triclinic Fr₃CuAg₂Bi₂ in P1̄, P1̄ configuration, 67% heteroatomic pairs / DFT-PBEsol / E − E(C2/m order, 67% unlike pairs) -0.017 meV atom⁻¹
LaY2In3Se6 in C2/m, C2/m order with 56% unlike pairs / DFT-r2SCAN / E − E(C2/m order, 67% unlike pairs) -1.177 meV atom⁻¹
monoclinic Cd₃ZnHg₂O₆ in C2/m, C2/m configuration, 33% heteroatomic pairs / r2SCANh (remark: doubtful: it includes the strain energy of another functional's geometry) / E − E(C2/m order, 67% unlike pairs) -15.67 meV atom⁻¹
monoclinic Sr₆AsP₂At₃ in C2/c / LAK (remark: doubtful: it includes the strain energy of another functional's geometry) / E − E(C2/m order, 67% unlike pairs) 0.003 meV atom⁻¹
monoclinic FrAgCu₂S₂ in C2/c, ordered C2/c structure / DFT-PBEsol / E − E(C2/m order, 67% unlike pairs) 1.687 meV atom⁻¹